Calculated properties

S3Sn4Te (Pm)
functional: r2SCAN + spin-orbit coupling
spin splitting ΔEVB: 24 meV
energy separation of the spin-split conduction bands: 33 meV
conduction-band spin-splitting coefficient α: 0.51 eV Å